{"formula": "HfOS (hafnium oxysulfide)", "sg": "P213", "case": "+3% uniaxial strain along [001], other dimensions held", "xc": "GGA-PBEsol", "strain-induced change in total energy [meV atom⁻¹]": 9.180, "uniaxial stress (tension positive) [GPa]": 6.379}